First-principles data

Task: estimate the DFT-r2SCAN result for platinum.
Answer: incompressibility 275 GPa
In experiments on it, the bulk modulus is 278 GPa (compressibility).

Task: estimate the mBJ result for TaSbO5 (Cmcm).
Answer: CBM effective mass 0.48 mₑ

Task: estimate the PW91 result for RuCoAl2 (P4/mmm) (at 9 GPa).
Answer: average DOS within approximately ±0.2 eV of the Fermi level 0.497 states/eV per atom and avg. Fermi velocity vF 4.292 10⁵ m/s

Q: What does vdW-DF-C09 give for GeAsSbSe4 (R3m)?
A: The average volume per atom is 23.6 A^3/atom.

Task: estimate the PET-OMAD-S (machine-learned potential) result for MgHg2Te3 (I-4m2).
Answer: average volume per atom 34.2 A^3/atom

Q: What does DFT (LDA) give for Y3InN4 (Pm-3m)?
A: The GH is 120.8 GPa, the isotropic Young's modulus in the Voigt–Reuss–Hill (VRH) scheme is 295.6 GPa, the second-order elastic constant C11 is 346.7 GPa, the second-order elastic constant C12 is 94.01 GPa and the second-order elastic constant C44 is 117.2 GPa.

Task: estimate the PBE+D3(BJ) result for ScB5P6 (Amm2).
Answer: average volume per atom 15.5 A^3/atom

Task: estimate the vdW-DF result for ordered AlSe0.5S0.5 (P-3m1) (on the lattice of Ga2SeS).
Answer: computed VBM–CBM gap 1.21 eV